DFT results

Task: estimate the r²SCAN+rVV10 with HSE06 band edges result for the point defect Tl_Pb in β-lead(II) oxide.
Answer: ε(0/+) − E_v 0.84 eV, E_c − ε(0/+) 2.11 eV, ε(-/0) − E_v 0.94 eV and E_c − ε(-/0) 2.01 eV

Q: What does HSE06 give for the point defect Ge_P in Ba₃Si₄P₆ (P2₁/m, monoclinic) (reduced coordinates (0.1, 0.25, 0.41), position 2e)?
A: The ε(-/0) − E_v is 0.69 eV and the E_c − ε(-/0) is 0.39 eV.

Task: estimate the r²SCAN+rVV10 with HSE06 band edges result for the point defect C_O in TlLiHPO₃ (C2, monoclinic) (crystallographic site 4c, frac. coords. [0.14, 0.19, 0.27]).
Answer: ε(2+/3+) − E_v 0.69 eV, E_c − ε(2+/3+) 4.45 eV, ε(+/2+) − E_v 1.42 eV, E_c − ε(+/2+) 3.72 eV, ε(0/+) − E_v 1.99 eV and E_c − ε(0/+) 3.15 eV

Q: What does r²SCAN with HSE06 band edges give for the point defect Sᵢ in ordered Mg₀.₅Hg₀.₅S (P3m1, trigonal) (remark: further charges may be stable)?
A: The ε(0/2+) − E_v is 0.49 eV and the E_c − ε(0/2+) is 1.24 eV.